Calculated properties

| crystal | space group | case | method | remark | result |
|---|---|---|---|---|---|
| isolated Co adatom on Cu(100) covered with 0.25 ML of S | - | - | RPBE | the same calculation in r2SCAN+rVV10 missed its lab check on metal adatoms; the added element's arrangement is assumed | adsorption energy from the free atom (negative if bound) -3.072 eV |
| the first transition state in the aqueous cleavage of the Si-O bond of Si(CH3)(OH)2-OSiH3 (a cluster model of a low-k organosilicate) by OH⁻ | - | 1 further explicit water, etchant at 1 mol/L, associative path; at this point: Si-O forms and H transfer | B3LYP-D4/C-PCM | - | Si-O distance (bond to the leaving group) 1.700 Å; magnitude of the imaginary frequency 185 cm-1; Si-O distance (forming bond) 2.342 Å; angle between the forming bond and the bond to the leaving group 173 degrees |
| Ti | P6₃/mmc | migration of the nickel interstitial | PBEsol on r2SCAN geometries | not checked against measurements; activation energies built on it missed their lab check | migration barrier (along [001]) 0.11 eV |
| breakdown of surface-bound SiHN(CH₃)₂ to adsorbed N(CH₃)₂ and SiH fragments on (010)-oriented ScSi (Sc/Si surface termination, unit cell edges c < a < b) | - | - | optB88-vdW//rev-vdW-DF2 | the same calculation in rev-vdW-DF2 missed its lab check | activation barrier from the adsorbed reactant 0.32 eV |
| quartz-type GeO₂ | - | manganese substitutional on germanium (MnGe) | r²SCAN | - | distance from the Mn atom to its nearest neighbour, O (charge +2) 1.65 Å; displacement of the Mn atom from the lattice site (charge +2) 0.07 Å; distance from the Mn atom to its nearest neighbour, O (charge +1) 1.69 Å; displacement of the Mn atom from the lattice site (charge +1) 0.05 Å; distance from the Mn atom to its nearest neighbour, O (charge 0) 1.76 Å; displacement of the Mn atom from the lattice site (charge 0) 0.08 Å |
| fluorinated anatase TiO₂(101) with 5.2 terminal and 5.2 bridge-bonded F/nm², after 2:1 F-for-O substitution at 3.4 O/nm² | - | 1.16 nm² slab cell | RPBE//r2SCAN+rVV10 | a rebuilt layer, which a real surface needn't reach | shift of the vacuum level from the unmodified surface (against the potential deep in the slab) 0.10 eV |
| an O vacancy near the interface of orthorhombic HfO2(100) on amorphous SiO2 | - | 1.8 Å into the orthorhombic HfO2 from interface 2, total charge +1, reaction: H in the O vacancy → the vacancy + H on a nearby anion | r²SCAN | one path at one site in one model; not checked against measurements | forward barrier 2.42 eV; reverse barrier 0.85 eV; reaction energy (final less initial state) 1.56 eV |
| pristine Mo(110) | - | band of the Al-C stretch of CH3 bonded to Al (mixed with the rock of CH3 bonded to Al; one mode per cell) at the reacting site after the step AlMe2(OiPr) → AlMe(OiPr)* + Me*, 1.1 nm² per periodic cell | r2SCAN+rVV10 | the product may have lower forms | mean length of the stretching bonds 1.959 Å; Cartesian force constant between the bond's two atoms (along the bond) 11.5 eV/Å²; share of the named motion in the band 63 % |
| non-crystalline Ga-Zn oxide of metal composition Ga:Zn = 5:1 | - | Ga atom (bonded to 4 O; 2.93 Å from the defect) at an O vacancy holding one H (charge +1; as H on metal; the missing O was bonded to 3 Ga; nearest metals Ga at 1.6 Å, Ga at 2.0 Å, Ga at 3.0 Å, Ga at 3.1 Å and Zn at 3.3 Å) | LAK on r2SCAN geometries | such values missed their lab check; a learned potential made the glass; includes a lasting rearrangement of the glass | quadrupole coupling C_Q of ⁷¹Ga -18.0 MHz |
| zinc-blende GaP | - | silicon substitutional on gallium next to a tellurium substitutional on phosphorus (SiGa–TeP), charge +1, spin 1/2, about C3v symmetry, nucleus: Si with 3 P at 2.24 Å and 1 Te at 2.87 Å, part of the defect and with the most spin | PBEsol on HSE06 geometries | this charge is never the stable one | net spin on the atom (in its Voronoi cell) 0.335 electrons |
| β-Si₃N₄ | - | magnesium substitutional on silicon next to a titanium substitutional on silicon (MgSi–TiSi), net spin moment: 0 μB for charge -2, 1 μB for charge -3 | r²SCAN | the pair isn't bound at some charges; such energies were too low in their lab check | vertical photoionization energy (electron release from charge -3) 1.28 eV; vertical emission energy if radiative (hole capture at charge -3) 3.71 eV |
| ZrCl₄ on fluorinated h-La₂O₃(0001) (15.0 F/nm²) | - | molecularly adsorbed at 0.83 per nm² | ωB97M-V//r2SCAN+rVV10 | not checked against measurements; one of several forms of this termination; the surface is metastable, as it has a lower form; a bond of the surface opens | adsorption energy (negative if bound) -1.91 eV |
| F⁻/NH₄⁺ etching of the Si-H bond of the SiH₂(GeH₃)-H cluster (model for SiGe) in water | - | 3 additional explicit water molecules, 1 M preassociated etchant, associative pathway | LC-ωPBE-D3(BJ)/SMD//B3LYP-D4 | this method missed its lab check; the change with temperature is unreliable | log10 of the Eyring rate per bond in s⁻¹ (80 °C, 1 mol/L of preassociated etchant) -3.2 |
| V_Ga near the Al₂SiO₅/GaN(0001) interface | - | 4.1 Å into the GaN from interface 2 (N-face (000-1) GaN against Al₂SiO₅), site bonded to 4 N | HSE | one site in one model; the defect moves or rebonds away from this site; includes a wider rearrangement of the stack; not converged with the cell's size; an unsure charge correction; this method missed its lab check | effective correlation energy U (charge +3) 0.55 eV |
| a-InGaZnO (In:Ga:Zn = 1:4:1) | - | O atom (of those within 4 Å) whose 1s level changes most at an O vacancy (charge +2) | r2SCAN with a full core hole | such values missed their lab check; a learned potential made the glass; most sites include a lasting rearrangement of the glass | shift of the onset of the O K-edge absorption (relative to the same atom without the defect, mean over the 4 sites where it's bonded to 2 Ga and 1 Zn) -0.46 eV; shift of the onset of the O K-edge absorption (relative to the same atom without the defect, mean over the 11 sites where it's bonded to 3 Ga) 0.05 eV; shift of the onset of the O K-edge absorption (relative to the same atom without the defect, mean over the 3 sites where it's bonded to 1 Ga and 2 Zn) -0.22 eV; shift of the onset of the O K-edge absorption (relative to the same atom without the defect, mean over the 3 sites where it's bonded to 2 In and 2 Ga) -0.44 eV; shift of the onset of the O K-edge absorption (relative to the same atom without the defect, mean over the 5 sites where it's bonded to 1 In and 2 Ga) -0.24 eV; shift of the onset of the O K-edge absorption (relative to the same atom without the defect, mean over the 3 sites where it's bonded to 1 In, 1 Ga and 1 Zn) -0.27 eV |
| the reactant complex of the gas-phase ligand exchange IrF6 + Ga(CH3)3 → Ir(CH3)F5 + Ga(CH3)2F | - | quartet | r2SCAN-D4//ωB97X-D3(BJ) | not checked against measurements; strong spin-orbit coupling is left out | enthalpy at 298 K relative to the separated reactants -118.2 kJ/mol |
| alpha-Al₂O₃ | - | gallium substitutional on aluminum next to a nitrogen substitutional on oxygen (GaAl–NO), charge state -1, C1 symmetry | PBEsol at r2SCAN's lattice | - | mean distance from N to 2 Al neighbours (for the defect's N) 1.853 Å |
| reaction Ru(CH2CHCH2)2(cod)* + H* → Ru(CH2CHCH2)(cod)* + CH3CHCH2* on Ru(0001) precovered with 10.1 H per nm² | - | 1.59 nm² cell, cod: 1,5-cyclooctadiene | optB88-vdW//rev-vdW-DF2 | the same calculation in rev-vdW-DF2 missed its lab check on clean surfaces' barriers; the search may have missed a lower arrangement of the layer; only an estimate, as no saddle converged; the clean surface's cell may differ in width | energy of the transition state less that on the clean surface, both relative to the gas 0.28 eV |
| transition state of the gas-phase protolysis TiCpCl3 + HBr → TiCpBrCl2 + HCl | - | on the singlet potential energy surface | ωB97X-D3(BJ) | - | magnitude of the imaginary frequency 282 cm-1; total Hirshfeld charge on the first reactant's atoms 0.00 e |
| HfZrO₄ | Pc | aluminum substitutional on zirconium next to a lanthanum substitutional on hafnium (AlZr–LaHf), polar orthorhombic phase, Hf and Zr in alternate (001) planes, charge -1, spin 1/2, about C1 symmetry, nucleus: La with 8 O at 2.32 to 2.77 Å, part of the defect, 2.49 Å from the atom with the most spin | PBEsol on HSE06 geometries | this charge is never the stable one; the isotropic part lacks core polarization | isotropic ¹³⁹La hyperfine coupling a 30.8 MHz; axial ¹³⁹La hyperfine coupling b (A∥ = a + 2b) 19.8 MHz |
| aqueous cleavage of the Si-H bond of SiH3-H by F⁻ with NH4⁺ | - | 3 additional explicit water molecules, 1 M preassociated etchant, associative pathway | ωB97M-V/SMD//B3LYP-D4 | this method missed its lab check | electronic energy of the reactant complex relative to the separated reactants -13.7 kJ/mol; electronic energy of the first transition state relative to the separated reactants (Si-F forms) 12.8 kJ/mol; electronic energy of the intermediate relative to the separated reactants (adduct) 5.4 kJ/mol; electronic energy of the second transition state relative to the separated reactants (Si-H breaks and H transfer) 52.8 kJ/mol; electronic energy of the product complex relative to the separated reactants -57.9 kJ/mol |
| cubic BN (F-43m) containing 5.3×10²¹ cm⁻³ substitutional Si on B sites (6.25% site fraction) | - | periodic neutral impurities, r2SCAN lattice of the undoped host, spin-orbit coupling neglected | LAK on r2SCAN geometries | not checked against measurements | Fermi level above the conduction band edge (undoped host with as many electrons in rigid bands) 1.097 eV; density of states at the Fermi level (undoped host with as many electrons in rigid bands) 8.2e+21 per eV per cm³ |
| non-crystalline In-Ga oxide of metal composition In:Ga = 1:1 | - | O atom (bonded to 2 In and 1 Ga; 3.90 Å from the defect) at an O vacancy (charge +2; the missing O was bonded to 1 In and 2 Ga; nearest metals Ga at 2.1 Å, In at 2.3 Å, Ga at 2.4 Å, Ga at 3.0 Å and In at 3.5 Å) | r²SCAN | such values missed their lab check; a learned potential made the glass | quadrupole coupling C_Q of ¹⁷O 5.11 MHz; field-gradient asymmetry η 0.66 |
| Ge–Si bond cleavage in Ge(OH)₃-SiH₃ (a cluster model of SiGe) by NH₂O⁻ in aqueous solution | - | explicit solvation by 3 further H2O, 1 mol dm⁻³ etchant, by an associative mechanism | ωB97M-V/SMD//B3LYP-D4 | this method missed its lab check | electronic energy of the reactant complex relative to the separated reactants -73.2 kJ/mol; electronic energy of the first transition state relative to the separated reactants (Ge-O forms) -61.6 kJ/mol; electronic energy of the first intermediate relative to the separated reactants (adduct) -74.7 kJ/mol; electronic energy of the second transition state relative to the separated reactants (Ge-Si breaks) 19.8 kJ/mol; electronic energy of the second intermediate relative to the separated reactants (with the bond broken and a new group on the center) 9.3 kJ/mol; electronic energy of the third transition state relative to the separated reactants (H transfer) 29.9 kJ/mol |
| diamond cubic Si | Fd-3m | Bi on Si's site next to Pt on Si's site, net spin 0 μB at charge +1 and 1 μB at charge 0 | HSE06 + one-dimensional multiphonon theory | the spin is unsure; the carrier changes its orbital on the way; from an extrapolated curve; such values missed their lab check badly, and real capture can be far faster | direct multiphonon capture cross-section at 300 K (hole capture at charge 0) 4.8e-14 cm²; direct multiphonon capture cross-section at 150 K (hole capture at charge 0) 4.3e-14 cm²; direct multiphonon capture cross-section at 450 K (hole capture at charge 0) 4e-14 cm²; direct multiphonon capture coefficient at 300 K (hole capture at charge 0) 7.4e-07 cm³/s; activation energy of the capture cross-section near 300 K (hole capture at charge 0) -0.01 eV |
| SiC | P6₃mc | Mo_Si at the C-core 90° Shockley partial in the basal plane, 4H polytype, Burgers vector 1/3⟨1-100⟩, line along ⟨11-20⟩, glide plane (0001), core structure: glide set, with the single-period reconstruction, one defect per 12.3 Å of line | r²SCAN | - | distance from Mo to its nearest atom (in the bulk, charge 0) 2.03 Å; Löwdin charge of Mo (in the bulk, charge 0) 0.96 e; Hirshfeld moment of Mo (in the bulk, charge 0) 1.46 μB; relaxation volume (in the bulk, charge 0) 7.7 Å³ |
| a-InGaZnO (In:Ga:Zn = 1:3:2) | - | O atom (of a hydroxyl; neighbours Ga at 1.83 Å (which has 4 O), Zn at 1.92 Å (4 O); H at 0.981 Å; 0.98 Å from the defect) at interstitial H (charge +1; as a hydroxyl; nearest metals Ga at 2.4 Å, Zn at 2.6 Å, Ga at 2.7 Å, Ga at 2.9 Å and Zn at 3.0 Å), smeared by 1 eV, energy axis anchored to the peak position measured for ZnO | r2SCAN with a full core hole | not checked against measurements; a learned potential made the glass | peak cross-section of the O K-edge absorption (1st of 2 peaks) 1.54 Mb; peak cross-section of the O K-edge absorption (2nd of 2 peaks) 0.43 Mb |
| WC | P-6m2 | vacancy-assisted tin migration, W-site substitutional–vacancy pair, vacancy also on the W site | r²SCAN | not checked against measurements | solute-vacancy binding energy (positive if they attract) 0.77 eV |
| one B atom on free-standing monolayer 1H-MoS₂ lacking two S atoms, one from each face and as near each other as possible | - | activated complex for permeation | r2SCAN+rVV10 | bonds of the sheet break open | distance from the sheet's mid-plane 0.00 Å; Bader charge of B -0.57 e; magnetic moment in the PAW sphere of B 0.03 μB; shortest distance from the guest B to the sheet's Mo 1.97 Å; largest displacement of an atom of the sheet 0.38 Å; deformation energy of the sheet 1.64 eV |
| polar o-phase ZrO₂ (Pca21, No. 29) with S at an anion-site fraction of 1.56% | - | homogeneous switching via polar/spacer layer exchange, stress-free Zr₃₂O₆₃S cell | r2SCAN+rVV10 | - | mean travel of the anions relative to the cations 0.575 Å; effective charge of an anion over its travel -1.97 e |
| wurtzite AlN | - | ruthenium substitutional on aluminum (RuAl), charge 0, spin 1/2, about C1 symmetry, nucleus: Al with 4 N at 1.88 to 1.91 Å, 3.21 Å from the atom with the most spin | r2SCAN on HSE06 geometries | - | quadrupole coupling eQVzz/h of ²⁷Al 3.01 MHz; net spin on the atom (in its Voronoi cell) 0.004 electrons |
| SiH₂I₂ adsorbed at 1.3 iPr-amd nm⁻² precoverage on the Si-terminated CoSi₂(111) surface | - | 1.49 nm² cell, iPr-amd: N,N'-diisopropylacetamidinate | RPBE//rev-vdW-DF2 | the same calculation in rev-vdW-DF2 missed its lab check on clean surfaces | adsorption energy (negative if bound) 0.38 eV |